## baddeleyite-type hafnium oxide, C dopant on an O site adjacent to a Si dopant on a Hf site, charge -1, spin 1/2, on the O site with 4 Hf at a mean 2.20 Å, about C1 symmetry, nucleus: Hf with 6 O at 2.03 to 2.26 Å and 1 C at 2.38 Å, 2.38 Å from the atom with the most spin
r2SCAN on HSE06 geometries results
remark: this charge is never the stable one; the isotropic part lacks core polarization
A_iso(¹⁷⁷Hf): 81.9 MHz
¹⁷⁷Hf dipolar HFC A_dip (A∥ = A_iso + 2A_dip): 9.77 MHz

## HZO (HfZrO4) (Pc, no. 7), W dopant on a Hf site adjacent to an Y dopant on a Zr site, polar orthorhombic phase, Hf and Zr in alternate (001) planes, charge -1, spin 1, about C1 symmetry, nucleus: Hf with 7 O at 2.05 to 2.24 Å, 3.52 Å from the atom with the most spin
hybrid DFT (HSE06) results
remark: hardly checked against measurements for such a metal; the isotropic part lacks core polarization
A_iso(¹⁷⁷Hf): 5.49 MHz
¹⁷⁷Hf dipolar HFC A_dip (A∥ = A_iso + 2A_dip): 0.31 MHz